Computed values

When an O dangling bond (backed by two Al) with F in place of the O near the interface of amorphous Al2O3 on monolayer WSe2 (1.5 angstroms inside the Al2O3 (amorphous) from interface 1) is calculated with HSE06+D3(BJ) (remark: one site in one model; not checked against measurements), the passivation reaction energy (negative if exothermic) exchanging atoms with F2 molecules and O2 molecules (Fermi level at mid-gap of monolayer WSe2) is -2.23 eV.